Calculated properties

| formula | space group | system | functional | remark | result |
|---|---|---|---|---|---|
| Ta₂O₅ | C2/m | uniaxial [100] strain of +2.4%, laterally clamped | DFT (PBEsol) | - | strain energy Es 5.222 meV/atom; applied uniaxial stress (σ > 0 for tension) 4.167 GPa |
| Pt₂In₃ | P-3m1 | uniaxial strain ε = -3% along [11-20] | DFT (PBEsol) | doubtful | strain energy Es 5.271 meV/atom |
| W | Fd-3m | biaxially strained by +2.25% in the (001) plane, cell otherwise fixed | PET-OMat-S (machine-learned potential) | - | strain energy Es 27.69 meV/atom; average in-plane stress (σxx + σyy)/2 (tensile > 0) 11.01 GPa |
| YOI | R-3m | under biaxial strain of -2.4% in the (0001) plane | SevenNet-l3i5+D3(BJ) (machine-learned potential) | - | strain energy Es 11.26 meV/atom; average in-plane stress (σxx + σyy)/2 (tensile > 0) -3.416 GPa |